First-principles data

RPBE//r2SCAN+rVV10 run on clean Si(001)-2×1, strained by −3.0% in its plane, reaction Te (adatom) + Si (top layer) → Te (top layer) + Si (adatom) (incorporation of an adatom), 2.22 nm² cell (remark: not checked against measurements) finished: incorporation energy (negative if favourable) = 0.33 eV
G0W0@ωB97X-D3(BJ)//ωB97X-D3(BJ) run on gaseous BH(NH2)2, name: diaminoborane finished: BE of occupied level 7 (levels counted from the highest, degeneracies grouped) = 17.9 eV
harmonic transition-state theory on RPBE//rev-vdW-DF2 run on loss of one H atom from adsorbed SiHF3 to the Pt(111) surface, leaving SiF3* and H* (remark: the path may rise further; it probably has a faster way to split; only an estimate, as no saddle converged) finished: log10 of the reverse rate coefficient in s⁻¹ per surface site at 300 °C, for unit coverages of the reacting species = -3.5, log10 of the fraction of gas-phase collisions with the surface that lead to reaction at 300 °C = -10.5
GGA-PBEsol run on (101)-oriented alpha-cristobalite SiO2 with 4.9 Q3 Si-OH surface sites per nm², band of the antisymmetric deformation of CH3 bonded to Al (4 modes per cell) at the reacting site after the step Hf-O-H* + AlMe3 → Hf-O-AlMe2* + CH4 (earlier: HfCl4 binds at O-H and loses Cl as HCl, then H2O replaces the grafted group's Cl with OH, releasing HCl (three times)), computational cell 1.6 nm² in area (remark: not checked against measurements; the product may have lower forms) finished: infrared band strength per cell for out-of-plane polarisation = 1.7 km/mol